KRhF₆(11-20) surface in #166 (7.5 Å thick) was studied in BLYP, where its net magnetization equals 0.25 μ_B/atom. A slab cut parallel to the (001) plane of Pb₂RuBiO₆ (about 8 Å thick, orientation given in the ordered crystal's axes, with tin in place of the outermost lead) was studied in GGA-PBEsol, where its net magnetization equals 0.24 μ_B/atom.